{"compound": "BeHg3S4", "space_group": "I-42m", "system": "+1% biaxial strain in the (001) plane", "method": "r2SCAN+D3(BJ)-ATM", "V/N [Å3/atom]": 22}
{"compound": "ZrFeRhGa", "space_group": "F-43m", "system": "at 6 GPa", "method": "r2SCAN meta-GGA", "remark": "without LO-TO splitting", "highest phonon wavenumber at q = 0 (without LO–TO splitting) [cm^-1]": 247}
{"compound": "C11b Ti2Pd", "method": "DFT (PBEsol)", "remark": "without LO-TO splitting", "highest phonon wavenumber at q = 0 (without LO–TO splitting) [cm^-1]": 318}
{"compound": "rhombohedral TiW4", "space_group": "#166", "method": "HSE06 hybrid DFT", "remark": "without LO-TO splitting", "highest phonon wavenumber at q = 0 (without LO–TO splitting) [cm^-1]": 296}
{"compound": "orthorhombic Sc2Pd2LiAu", "space_group": "#38", "method": "r2SCAN meta-GGA", "V/N [Å3/atom]": 17}
{"compound": "monoclinic Cs3RbCu2P2", "space_group": "#6", "method": "r2SCAN meta-GGA", "ΔHf [eV per atom]": -0.4}
{"compound": "cubic CdLaYAl", "space_group": "#216", "method": "LAK", "DOS within ~0.2 eV of EF [states/eV per atom]": 0.643, "mean magnitude of the group velocity on the Fermi surface [10⁵ m/s]": 3.788}
{"compound": "triclinic Y2AlInBr8", "space_group": "#2", "method": "rVV10", "harmonic average of the effective mass of holes over crystal directions [mₑ]": 0.594, "G_VRH [GPa]": 7.26, "Hill Young's modulus EH [GPa]": 18.87, "Hill-averaged Poisson ratio": 0.300}
{"compound": "Pt2CdGa", "space_group": "P4/mmm", "method": "r2SCAN meta-GGA", "DOS within ~0.2 eV of EF [states/eV per atom]": 0.282, "mean magnitude of the group velocity on the Fermi surface [10⁵ m/s]": 8.408, "Drude ħω_p (rms average over x, y and z) [eV]": 6.650, "bare in-plane plasma frequency ωp,ab [eV]": 6.217, "ωp ∥ c [eV]": 7.440, "⟨ρλ⟩ (orientational average) [10⁻¹⁶ Ω m²]": 12.98}
{"compound": "Ga2S2Te", "space_group": "Cc", "system": "+1.5% uniaxial strain along [100]", "method": "PET-MAD-S 1.6 (machine-learned potential)", "strain energy [meV atom⁻¹]": 1.037, "uniaxial stress σ (positive in tension) [GPa]": 0.802}
{"compound": "AgGaCl3Br", "space_group": "P1", "system": "+2% uniaxial strain along [100]", "method": "PET-OMAD-S (machine-learned potential)", "V/N [Å3/atom]": 30}
{"compound": "tetragonal Au2ZnSiTe4", "space_group": "#121", "method": "r2SCAN meta-GGA", "a-axis length [Å]": 6.131, "length of lattice vector c [Å]": 12.51, "calculated density [g/cm^3]": 7.045, "mean NN distance [Å]": 2.622, "average distance from Au to its 4 nearest neighbors [Å]": 2.714}
{"compound": "trigonal SrMg2P2O8", "space_group": "#147", "method": "mBEEF", "ΔHf [eV per atom]": -3.1}
{"compound": "rhombohedral Ag2SnGeCl6", "space_group": "#146", "method": "HSE06+BSE", "Eb (lowest direct exciton) [eV]": 0.999, "excitation energy of the lowest-lying bright excitonic state [eV]": 3.698, "refractive index n at 589 nm with electron-hole interaction": 2.095}
{"compound": "tetragonal LiCuH", "space_group": "#123", "method": "DFT-LDA", "V/N [Å3/atom]": 9}
{"compound": "tetragonal Ba2CaScSb2", "space_group": "#115", "method": "WC", "remark": "doubtful: it includes the strain energy of another functional's geometry", "ΔHf [eV per atom]": -0.8}
{"compound": "Cu3Zn5", "space_group": "Cmmm", "method": "DFT (PBEsol)", "bulk modulus B0 [GPa]": 127}
{"compound": "tetragonal Ti2InZn", "space_group": "#123", "method": "DFT (PBEsol)", "⟨ρλ⟩ (orientational average) [10⁻¹⁶ Ω m²]": 11.71, "ρ0λ within the basal plane [10⁻¹⁶ Ω m²]": 9.037, "c-axis resistivity scaling figure of merit (ρ0λ) [10⁻¹⁶ Ω m²]": 28.75, "Hill-averaged Poisson ratio": 0.294, "aggregate compressional wave velocity VP [km s⁻¹]": 5.234, "transverse acoustic velocity vT in polycrystalline form [km s⁻¹]": 2.828}
{"compound": "tetragonal Pt2MgGa", "space_group": "#123", "method": "DFT-LDA", "DOS within ~0.2 eV of EF [states/eV per atom]": 0.259}
{"compound": "monoclinic Rb3LaI6", "space_group": "#12", "method": "WC", "remark": "doubtful: it includes the strain energy of another functional's geometry", "ΔHf [eV per atom]": -1.7}
{"compound": "monoclinic NiWO4", "system": "+1% biaxial strain in the (001) plane", "method": "r2SCAN+rVV10", "remark": "not the ground state", "net magnetization [μB per atom]": 0.3}
{"compound": "Ba2TeI2", "space_group": "R-3m", "method": "rVV10", "V/N [Å3/atom]": 48}
{"compound": "NiSi", "space_group": "Pmmn", "system": "on the lattice of NiAl", "method": "r2SCAN meta-GGA", "mean NN distance [Å]": 2.398, "⟨d⟩ from the Si site to its 12 NNs [Å]": 2.589}
{"compound": "tetragonal Fe6AlGaSi4", "space_group": "#139", "system": "+1.5% uniaxial strain along [001]", "method": "PET-MAD-S 1.6 (machine-learned potential)", "V/N [Å3/atom]": 11}